DFT results

- alpha-quartz SiO<sub>2</sub> [P3<sub>1</sub>21, No. 152], neutral silicon vacancy, periodic cell with 27 atoms: DFT (PBEsol) total magnetic moment per cell 4 μ_B, largest single-site spin moment (m<sub>max</sub>) 0.828 μ_B
- Sn3GeO8 [Immm], Ga substituting for Sn (site 1 of 2), 1 in 6: DFT-LDA (remark: doubtful) total magnetic moment per cell 0.000 μ_B, largest single-site spin moment (m<sub>max</sub>) 0.000 μ_B
- cubic BaCl<sub>2</sub>, barium-site potassium, with 25% potassium: r2SCAN meta-GGA total magnetic moment per cell 0.969 μ_B, largest single-site spin moment (m<sub>max</sub>) 0.097 μ_B
- BP [R3m, No. 160], phosphorus-site carbon, on 1 of 25 sublattice sites: DFT (PBEsol) (remark: doubtful) total magnetic moment per cell 0.000 μ_B, largest single-site spin moment (m<sub>max</sub>) 0.000 μ_B
- Cs<sub>2</sub>HgO<sub>2</sub> [I4/mmm, No. 139], neutral cesium vacancy, biaxial ε<sub>∥</sub> = -2% on (001), 25 atoms/cell: DFT (PBE) total magnetic moment per cell 1 μ_B, largest single-site spin moment (m<sub>max</sub>) 0.091 μ_B
- K<sub>2</sub>TaNbO<sub>6</sub> [Fm-3m, No. 225], potassium-site cadmium, on 1 of 6 sublattice sites: DFT (PBE) (remark: doubtful) total magnetic moment per cell 0.250 μ_B, largest single-site spin moment (m<sub>max</sub>) 0.083 μ_B
- ScAl<sub>5</sub>N<sub>6</sub> [R3, No. 146], neutral nitrogen vacancy (site 2 of 4), periodic cell with 24 atoms: DFT-LDA (remark: doubtful) total magnetic moment per cell 0.421 μ_B, largest single-site spin moment (m<sub>max</sub>) 0.110 μ_B
- ZrSiC<sub>2</sub> [P3m1, No. 156], zirconium-site niobium (site 1 of 3), with 8.33% niobium: DFT (PBE) (remark: doubtful) total magnetic moment per cell 0.495 μ_B, largest single-site spin moment (m<sub>max</sub>) 0.038 μ_B
- NiO [R-3m, No. 166], nickel-site antimony, on 1 of 14 sublattice sites: DFT (PBEsol) (remark: doubtful: the moment doesn't fit the electron count, so bands are partly filled on this k-mesh) total magnetic moment per cell 1.3 μ_B, largest single-site spin moment (m<sub>max</sub>) 1.258 μ_B
- Tl<sub>3</sub>Cl<sub>2</sub>I [P-6m2, No. 187], neutral iodine vacancy, periodic cell with 24 atoms: DFT (PBEsol) (remark: doubtful) total magnetic moment per cell 0.108 μ_B, largest single-site spin moment (m<sub>max</sub>) 0.013 μ_B
- Mg<sub>2</sub>TiSiO<sub>6</sub> [R3, No. 146], silicon-site bismuth, on 1 of 4 sublattice sites: DFT (PBEsol) total magnetic moment per cell 0.999 μ_B, largest single-site spin moment (m<sub>max</sub>) 0.173 μ_B
- Ge3Si3N8 [P-6], Sb substituting for Ge, 1 in 6: DFT-LDA (remark: doubtful) total magnetic moment per cell 0.475 μ_B, largest single-site spin moment (m<sub>max</sub>) 0.094 μ_B
- Sb4PTe5, sheet, middle pair: HSE06 hybrid DFT (remark: doubtful) total magnetic moment per cell 0.500 μ_B, largest single-site spin moment (m<sub>max</sub>) 0.071 μ_B
- HfZr<sub>2</sub>TiO<sub>8</sub> [C222, No. 21], zirconium-site vanadium, with 16.7% vanadium: DFT (PBE) total magnetic moment per cell 1 μ_B, largest single-site spin moment (m<sub>max</sub>) 1.039 μ_B
- willemite-II Si<sub>3</sub>N<sub>4</sub>, silicon-site indium, on 1 of 12 sublattice sites: r2SCAN meta-GGA (remark: doubtful) total magnetic moment per cell 0.001 μ_B, largest single-site spin moment (m<sub>max</sub>) 0.000 μ_B
- ordered Sn<sub>0.5</sub>Si<sub>0.5</sub>O<sub>2</sub> [P2, No. 3], oxygen-site nitrogen (site 5 of 6), with 4.17% nitrogen: DFT (PBEsol) total magnetic moment per cell 1 μ_B, largest single-site spin moment (m<sub>max</sub>) 0.495 μ_B
- ordered InSe<sub>0.5</sub>S<sub>0.5</sub> [P-6m2, No. 187], selenium-site bismuth, on 1 of 8 sublattice sites: PBE+D3 (remark: doubtful: the moment doesn't fit the electron count, so bands are partly filled on this k-mesh) total magnetic moment per cell 0.556 μ_B, largest single-site spin moment (m<sub>max</sub>) 0.230 μ_B
- NbCl4 [C2/m], Se substituting for Cl (site 1 of 3), 1 in 24: vdW-DF-cx total magnetic moment per cell 1 μ_B, largest single-site spin moment (m<sub>max</sub>) 0.663 μ_B
- SnBiSbTe<sub>4</sub>, neutral tellurium antisite on the bismuth site in a sheet, periodic cell with 28 atoms: DFT (PBE) (remark: doubtful: the moment doesn't fit the electron count, so bands are partly filled on this k-mesh) total magnetic moment per cell 0.556 μ_B, largest single-site spin moment (m<sub>max</sub>) 0.115 μ_B
- pyrargyrite Ag<sub>3</sub>SbS<sub>3</sub> [R3c, No. 161], antimony-site titanium, on 1 of 4 sublattice sites: DFT-LDA total magnetic moment per cell 1 μ_B, largest single-site spin moment (m<sub>max</sub>) 0.562 μ_B
- InGaAl2N4 [Pm], point defect V_In^0, calculated in a cell of 32 atoms: PBE+D3 total magnetic moment per cell 3 μ_B, largest single-site spin moment (m<sub>max</sub>) 0.580 μ_B
- B3 AlAs, neutral aluminum antisite on the arsenic site, periodic cell with 32 atoms: TASK total magnetic moment per cell 2 μ_B, largest single-site spin moment (m<sub>max</sub>) 0.227 μ_B
- ordered Ge<sub>0.5</sub>Si<sub>2.5</sub>N<sub>4</sub> [I-4, No. 82], neutral nitrogen vacancy (next to 1 Ge and 2 Si), periodic cell with 28 atoms: DFT (PBE) total magnetic moment per cell 0.999 μ_B, largest single-site spin moment (m<sub>max</sub>) 0.160 μ_B
- ordered CdS<sub>0.5</sub>Se<sub>0.5</sub> [P1, No. 1], sulfur-site arsenic (site 1 of 3), on 1 of 6 sublattice sites: vdW-DF (remark: doubtful) total magnetic moment per cell 0.446 μ_B, largest single-site spin moment (m<sub>max</sub>) 0.188 μ_B
- Au<sub>2</sub>O<sub>3</sub> [Fdd2, No. 43], oxygen-site nitrogen (2-fold site), with 16.7% nitrogen: r2SCAN meta-GGA total magnetic moment per cell 1 μ_B, largest single-site spin moment (m<sub>max</sub>) 0.654 μ_B
- TiGeO<sub>4</sub> [Cmmm, No. 65], oxygen-site nitrogen (next to 2 Ge and 1 Ti), with 25% nitrogen: DFT-LDA total magnetic moment per cell 0.998 μ_B, largest single-site spin moment (m<sub>max</sub>) 0.296 μ_B
- Li<sub>3</sub>BS<sub>3</sub> [Pnma, No. 62], boron-site silicon, on 1 of 4 sublattice sites: r2SCAN meta-GGA total magnetic moment per cell 1 μ_B, largest single-site spin moment (m<sub>max</sub>) 0.194 μ_B
- In<sub>2</sub>Ga<sub>2</sub>Se<sub>3</sub>Te [P3m1, No. 156], tellurium-site antimony, on 1 of 4 sublattice sites: PBE+D4 (remark: doubtful: the moment doesn't fit the electron count, so bands are partly filled on this k-mesh) total magnetic moment per cell 0.666 μ_B, largest single-site spin moment (m<sub>max</sub>) 0.316 μ_B
- BiSi2NbO8 [I-4m2], P substituting for O (2-fold site), 1 in 24: DFT (PBE) total magnetic moment per cell 1 μ_B, largest single-site spin moment (m<sub>max</sub>) 0.469 μ_B
- InGaSeTe [P3m1], I substituting for Te (next to 3 Ga), 1 in 8: PBE+D3(BJ) (remark: doubtful) total magnetic moment per cell 0.102 μ_B, largest single-site spin moment (m<sub>max</sub>) 0.008 μ_B
- HfSn2S5Se [P3m1], P substituting for Se, 1 in 4: DFT-LDA (remark: doubtful: the moment doesn't fit the electron count, so bands are partly filled on this k-mesh) total magnetic moment per cell 0.777 μ_B, largest single-site spin moment (m<sub>max</sub>) 0.269 μ_B
- LiPSe2 [Cc], I substituting for Se (2-fold site), under +2.4% of biaxial strain in the (100) plane (on the ordered crystal's own axes), 1 in 16: DFT (PBE) (remark: doubtful) total magnetic moment per cell 0.082 μ_B, largest single-site spin moment (m<sub>max</sub>) 0.009 μ_B